{"compound": "ZnGaInO₄", "space_group": "P2/m", "system": "vacancy-nitrogen pair (Vac_In–N_O), ordered rows of Ga and Zn, defect charge +1, C1 point symmetry", "method": "r²SCAN", "remark": "the defect has a further local mode, which wasn't calculated", "mean distance from N to 2 O neighbours (for the defect's N) [Å]": 1.386, "net spin moment [μB]": 1}
{"compound": "wurtzite AlN with Y on 33.3% of the cation sites", "system": "(0001) film at -2% biaxial strain, one quasi-random Al32Y16N48 cell, lowest unconstrained path found for polarization reversal in 48 formula units", "method": "r²SCAN+rVV10", "remark": "not checked against measurements", "switching barrier [meV per formula unit]": 26.2}
{"compound": "HfF4(100)", "system": "reaction Hf* + 4 F* + NH3(g) → Hf vacancy + HfF3(NH2)(g) + HF(g) at a top Hf atom (originally bonded to 6 F), 1.52 nm² cell", "method": "RPBE//r²SCAN+rVV10", "remark": "r2SCAN+rVV10 missed its lab check on which materials etch", "overall reaction energy per atom removed [eV]": 1.99}
{"compound": "gaseous Se(NH2)(OtBu)⁻", "system": "doublet, anion of: amido(tert-butoxo)selenium", "method": "ωB97X-D3(BJ)", "zero-point energy [eV]": 4.079}